[HSE] Ag2La2O2TeS (P4mm): computed band gap = 1.97 eV
[HSE] MgLa2S4 (I-42d): computed band gap = 2.98 eV
[HSE] CrMgCaNaSi4O12 (C2): computed band gap = 5.13 eV
[r²SCAN] Ag2SrBaO4 (I4/mmm): computed band gap = 0.00 eV
[HSE] SrCr2Se4O12 (P2/m): computed band gap = 4.70 eV
[HSE] ULa2Ba3N6 (C2/m): computed band gap = 1.13 eV
[HSE] ThPaO4 (R-3m): computed band gap = 1.39 eV
[r²SCAN] MnCe2RaS5 (I4/mcm): computed band gap = 0.58 eV
[r²SCAN] In2Ni9Sb (P4/mmm): computed band gap = 0.00 eV
[HSE] InCdNaCl6 (P-31c): computed band gap = 4.91 eV
[HSE] V10Ca3O25 (P1): computed band gap = 1.72 eV
[HSE] Al2TlRbBr8 (R-3): computed band gap = 5.04 eV
[r2SCAN+U] Y4Ni3FeO12 (P-1): computed band gap = 0.00 eV
[HSE] Na3Y3B4O12 (P63mc): computed band gap = 4.66 eV
[HSE] BST 50/50 (BaSrTi2O6) (I4mm): computed band gap = 3.34 eV; vs measured: Ba0.5Sr0.5TiO3 (alloy, Pm-3m): optical gap = 3.2 eV (film, spin-coated at 8000 rpm on Si, annealed at 850 C, Tauc plot from reflectance)
[r2SCAN+U] TlCeCr2O8 (C2/m): computed band gap = 0.27 eV